Ba3CaTe4 (space group Cmmm), Sb substituting for Te (next to 5 Ba and 1 Ca), 1 in 16 / DFT-HSE06 / theoretical widest gap in the density of states around E_F: 0.943 eV / theoretical HOMO-LUMO gap: 0.597 eV / cell spin magnetic moment: 1 μB / maximum local spin moment: 0.554 μB
wurtzstannite Cu2ZnSnS4, In substituting for Sn, 1 out of 4 / DFT-HSE06 (remark: doubtful) / theoretical widest gap in the density of states around E_F: 1.246 eV
rhombohedral Ta2PdC (space group R-3m), neutral Pd-on-Ta antisite, 28-atom cell, chemical potentials of the pure elements / DFT-HSE06 (remark: doubtful: it includes the strain energy of another functional's geometry) / defect formation enthalpy ΔH_f: 1.7 eV
orthorhombic LaPSe (space group Pnma) / DFT-PBEsol / directional harmonic mean hole mass ⟨1/m_h*⟩⁻¹: 3.979 mₑ
W2Mo8Cr (space group C2/m) / MS1 / DOS near E_F (about ±0.4 eV): 0.597 states/eV per atom
BaMgAu (space group P4/nmm), (101) surface, 11.9 Å film / vdW-DF3-opt1 / vacuum work function: 3.5 eV
tetragonal In4AsSb3 (space group I-42m), neutral In-on-Sb antisite (site 2 of 2), 32-atom cell, chemical potentials of the pure elements / DFT-r2SCAN (remark: doubtful: the k-mesh, or the interpolation on it, may be too coarse) / defect formation enthalpy ΔH_f: 1.1 eV
triclinic Nb3Te5 (space group P1), neutral missing Te atom (site 7 of 10), 32-atom supercell / DFT (LDA) / theoretical HOMO-LUMO gap: 0.000 eV